Calculated properties

Cd2SSe (P3m1), Bi substituting for Se, 1 in 9 / PBE / computed highest occupied to lowest unoccupied eigenvalue gap: 0.000 eV
PdNiAu2 (P4/mmm), (110)-oriented surface, film thickness 4.1 Å / RPBE / D(E) averaged from about 0.2 eV below to about 0.2 eV above EF: 1.342 states/eV per atom / spin polarization near the Fermi level: -74.43 % / largest atomic spin magnetic moment: 0.797 μB